DFT results

non-crystalline SiO₂ with 4.1 surface OH groups per square nanometer, reaction [C2H3O2]* + Hf(NMe2)4 → NMe2* + [C2H3O2]Hf(NMe2)3 (Hf(NMe2)4 = tetrakis(dimethylamido)hafnium) at a full inhibitor layer of acetic acid (bound by AcOH + OH* → C2H3O2* + H2O; 3.4 per nm²), surface cell area 1.45 nm², p = 10 Pa / transition-state theory on ωB97M-V//r2SCAN+rVV10 (remark: not checked against measurements; one patch of a glass that a learned potential made; the slab has a lower form; with estimated vibrations) / Arrhenius desorption energy E_des of the gaseous product, T = 250 °C 1.03 eV / log10 k in s⁻¹ for the product desorption step at 250 °C 11.1